Calculations on ZnTa2O6 in R3 with r²SCAN yield a density of 7.96 g/cm³ and a cohesive energy of 6.54 eV/atom.
Calculations on the (102) surface of Ca24Sn3XeO32 in P4/mmm with r²SCAN yield a surface energy of 1.1 J/m2.
With r2SCAN+rVV10, we obtain for Li7Be4Mo9Si14N36 in Cm a density of 4.60 g/cm³, an energy above competing phases of 1 meV/atom, a cohesive energy of 5.77 eV/atom and a states at Fermi level of 0.05 per eV per atom.
Calculations on Sr9Bi2Te6 in Cmc21 with r2SCAN+rVV10 yield a density of 4.98 g/cm³, an energy above competing phases of 45 meV/atom and a cohesive energy of 3.93 eV/atom.